cyclo-CH(CH2CH3)CH2CH2CH2CH2CH2 adsorbed on Mo(111) was studied in r²SCAN+rVV10//rev-vdW-DF2 (remark: the same calculation in rev-vdW-DF2 missed its lab check on binding energies), where its harmonic free energy of adsorption at 10 Pa (200 °C) equals 0.27 eV, its harmonic free energy of adsorption at 10 Pa (300 °C) equals 0.52 eV and its harmonic free energy of adsorption at 10 Pa (400 °C) equals 0.77 eV.

SiI3OCH(CH3)2 on Si-terminated C54-TiSi2(111) was studied in optB88-vdW//rev-vdW-DF2 (remark: the same calculation in rev-vdW-DF2 missed its lab check on binding energies), where its harmonic free energy of adsorption at 10 Pa (200 °C) equals 0.47 eV, its harmonic free energy of adsorption at 10 Pa (300 °C) equals 0.76 eV and its harmonic free energy of adsorption at 10 Pa (400 °C) equals 1.04 eV.

Within r²SCAN+rVV10//rev-vdW-DF2, Al-terminated RuAl(100) slab with adsorbed cyclo[C(CH2CH3)CH2CH2CH2CH] (remark: the same calculation in rev-vdW-DF2 missed its lab check on binding energies) is found to have a harmonic free energy of adsorption at 10 Pa (200 °C) of 0.54 eV, a harmonic free energy of adsorption at 10 Pa (300 °C) of 0.82 eV and a harmonic free energy of adsorption at 10 Pa (400 °C) of 1.11 eV.

CH2CHCHCH2 on Rh(211) was studied in RPBE//rev-vdW-DF2 (remark: the same calculation in rev-vdW-DF2 missed its lab check on binding energies), where its harmonic free energy of adsorption at 10 Pa (200 °C) equals -0.42 eV, its harmonic free energy of adsorption at 10 Pa (300 °C) equals -0.15 eV and its harmonic free energy of adsorption at 10 Pa (400 °C) equals 0.12 eV.

Within r²SCAN+rVV10//rev-vdW-DF2, SiClF3 adsorbed on Si-terminated ZrSi2(021) (axes c < a < b) (remark: the same calculation in rev-vdW-DF2 missed its lab check on binding energies) is found to have a harmonic free energy of adsorption at 10 Pa (200 °C) of 0.88 eV, a harmonic free energy of adsorption at 10 Pa (300 °C) of 1.10 eV and a harmonic free energy of adsorption at 10 Pa (400 °C) of 1.33 eV.

NiCp2 adsorbed on Ni-terminated δ-Ni2Si(100) (axes b < a < c) was studied in optB88-vdW//rev-vdW-DF2 (remark: the same calculation in rev-vdW-DF2 missed its lab check on binding energies), where its harmonic free energy of adsorption at 10 Pa (200 °C) equals -0.29 eV, its harmonic free energy of adsorption at 10 Pa (300 °C) equals -0.01 eV and its harmonic free energy of adsorption at 10 Pa (400 °C) equals 0.27 eV.

Within optB88-vdW//rev-vdW-DF2, Mo(CO)6 adsorbed on Si-terminated Mo3Si(110) (remark: the same calculation in rev-vdW-DF2 missed its lab check on binding energies) is found to have a harmonic free energy of adsorption at 10 Pa (200 °C) of 0.73 eV, a harmonic free energy of adsorption at 10 Pa (300 °C) of 0.98 eV and a harmonic free energy of adsorption at 10 Pa (400 °C) of 1.23 eV.

Within rev-vdW-DF2, TiI3 adsorbed on N/Ti-terminated TiN(100) (remark: this method missed its lab check on binding energies) is found to have a harmonic free energy of adsorption at 10 Pa (200 °C) of -2.10 eV, a harmonic free energy of adsorption at 10 Pa (300 °C) of -1.81 eV and a harmonic free energy of adsorption at 10 Pa (400 °C) of -1.52 eV.

Within r²SCAN+rVV10//rev-vdW-DF2, PH3 adsorbed on the Al/Rh-terminated RhAl(110) surface (remark: the same calculation in rev-vdW-DF2 missed its lab check on binding energies) is found to have a harmonic free energy of adsorption at 10 Pa (200 °C) of -0.65 eV, a harmonic free energy of adsorption at 10 Pa (300 °C) of -0.42 eV and a harmonic free energy of adsorption at 10 Pa (400 °C) of -0.20 eV.

SiH3F adsorbed on the Si/Ti-terminated Ti5Si3(0001) surface was studied in optB88-vdW//rev-vdW-DF2 (remark: the same calculation in rev-vdW-DF2 missed its lab check on binding energies; the program warned about an electronic state), where its harmonic free energy of adsorption at 10 Pa (200 °C) equals -1.16 eV, its harmonic free energy of adsorption at 10 Pa (300 °C) equals -0.90 eV and its harmonic free energy of adsorption at 10 Pa (400 °C) equals -0.64 eV.

Within r²SCAN+rVV10//rev-vdW-DF2, Ni(acac)2 adsorbed on Ni(111) (acac: acetylacetonate) (remark: the same calculation in rev-vdW-DF2 missed its lab check on binding energies; its magnetic state may differ from rev-vdW-DF2's) is found to have a harmonic free energy of adsorption at 10 Pa (200 °C) of -1.35 eV, a harmonic free energy of adsorption at 10 Pa (300 °C) of -1.00 eV and a harmonic free energy of adsorption at 10 Pa (400 °C) of -0.66 eV.

SiCl2(CH3)2 on Ru(0001) was studied in rev-vdW-DF2 (remark: this method missed its lab check on binding energies), where its harmonic free energy of adsorption at 10 Pa (200 °C) equals 0.52 eV, its harmonic free energy of adsorption at 10 Pa (300 °C) equals 0.77 eV and its harmonic free energy of adsorption at 10 Pa (400 °C) equals 1.01 eV.

C2H2* on Si-terminated HfSi(210) (cell axes b < c < a) was studied in optB88-vdW//rev-vdW-DF2 (remark: the same calculation in rev-vdW-DF2 missed its lab check on binding energies), where its harmonic free energy of adsorption at 10 Pa (200 °C) equals -1.02 eV, its harmonic free energy of adsorption at 10 Pa (300 °C) equals -0.76 eV and its harmonic free energy of adsorption at 10 Pa (400 °C) equals -0.50 eV.

Within rev-vdW-DF2, aluminum with 3 CH3CH(CH2)CH3 ligands on the Al/Co-terminated CoAl(110) surface (remark: this method missed its lab check on binding energies; some starts fell apart, so it may be short-lived) is found to have a harmonic free energy of adsorption at 10 Pa (200 °C) of -0.42 eV, a harmonic free energy of adsorption at 10 Pa (300 °C) of -0.11 eV and a harmonic free energy of adsorption at 10 Pa (400 °C) of 0.20 eV.

Within rev-vdW-DF2, Al(N(CH3)2)Cl2 adsorbed on Al-terminated θ-CuAl2(001) (remark: this method missed its lab check on binding energies) is found to have a harmonic free energy of adsorption at 10 Pa (200 °C) of -0.86 eV, a harmonic free energy of adsorption at 10 Pa (300 °C) of -0.57 eV and a harmonic free energy of adsorption at 10 Pa (400 °C) of -0.29 eV.

SiCl3F on the Si-terminated (111) surface of CoSi2 was studied in rev-vdW-DF2 (remark: this method missed its lab check on binding energies), where its harmonic free energy of adsorption at 10 Pa (200 °C) equals 0.82 eV, its harmonic free energy of adsorption at 10 Pa (300 °C) equals 1.06 eV and its harmonic free energy of adsorption at 10 Pa (400 °C) equals 1.29 eV.

Within r²SCAN+rVV10//rev-vdW-DF2, Zn(C2H5)(hexafluoroacetylacetonate) adsorbed on Cu(111) (hfac: hexafluoroacetylacetonate) (remark: the same calculation in rev-vdW-DF2 missed its lab check on binding energies) is found to have a harmonic free energy of adsorption at 10 Pa (200 °C) of -0.22 eV, a harmonic free energy of adsorption at 10 Pa (300 °C) of 0.06 eV and a harmonic free energy of adsorption at 10 Pa (400 °C) of 0.34 eV.

CH4 on Ir(211) was studied in optB88-vdW//rev-vdW-DF2 (remark: the same calculation in rev-vdW-DF2 missed its lab check on binding energies), where its harmonic free energy of adsorption at 10 Pa (200 °C) equals 0.68 eV, its harmonic free energy of adsorption at 10 Pa (300 °C) equals 0.86 eV and its harmonic free energy of adsorption at 10 Pa (400 °C) equals 1.04 eV.

Within optB88-vdW//rev-vdW-DF2, IrI3 adsorbed on the Al/Ir-terminated IrAl(110) surface (remark: the same calculation in rev-vdW-DF2 missed its lab check on binding energies; some starts fell apart, so it may be short-lived) is found to have a harmonic free energy of adsorption at 10 Pa (200 °C) of -4.16 eV, a harmonic free energy of adsorption at 10 Pa (300 °C) of -3.86 eV and a harmonic free energy of adsorption at 10 Pa (400 °C) of -3.55 eV.

Within rev-vdW-DF2, EtCpH adsorbed on Al/Ni-terminated NiAl(110) (EtCpH: 1-ethylcyclopentadiene) (remark: this method missed its lab check on binding energies) is found to have a harmonic free energy of adsorption at 10 Pa (200 °C) of 0.57 eV, a harmonic free energy of adsorption at 10 Pa (300 °C) of 0.85 eV and a harmonic free energy of adsorption at 10 Pa (400 °C) of 1.12 eV.

Within RPBE//rev-vdW-DF2, CH3C(CH2)NH2 adsorbed on the Ni/Si-terminated NiSi(111) surface (remark: the same calculation in rev-vdW-DF2 missed its lab check on binding energies) is found to have a harmonic free energy of adsorption at 10 Pa (200 °C) of 0.33 eV, a harmonic free energy of adsorption at 10 Pa (300 °C) of 0.63 eV and a harmonic free energy of adsorption at 10 Pa (400 °C) of 0.94 eV.

SiI4 on the Si-terminated (110) surface of Mo5Si3 was studied in optB88-vdW//rev-vdW-DF2 (remark: the same calculation in rev-vdW-DF2 missed its lab check on binding energies), where its harmonic free energy of adsorption at 10 Pa (200 °C) equals -1.31 eV, its harmonic free energy of adsorption at 10 Pa (300 °C) equals -1.04 eV and its harmonic free energy of adsorption at 10 Pa (400 °C) equals -0.77 eV.

Within optB88-vdW//rev-vdW-DF2, CH3CH2CH2CH3 adsorbed on Al/Sc-terminated Al3Sc(111) (remark: the same calculation in rev-vdW-DF2 missed its lab check on binding energies) is found to have a harmonic free energy of adsorption at 10 Pa (200 °C) of 0.64 eV, a harmonic free energy of adsorption at 10 Pa (300 °C) of 0.87 eV and a harmonic free energy of adsorption at 10 Pa (400 °C) of 1.09 eV.

Within optB88-vdW//rev-vdW-DF2, Ti(CH3CH(CH3)O)4 adsorbed on Al-terminated Al3Ti(110) (remark: the same calculation in rev-vdW-DF2 missed its lab check on binding energies) is found to have a harmonic free energy of adsorption at 10 Pa (200 °C) of -1.56 eV, a harmonic free energy of adsorption at 10 Pa (300 °C) of -1.16 eV and a harmonic free energy of adsorption at 10 Pa (400 °C) of -0.77 eV.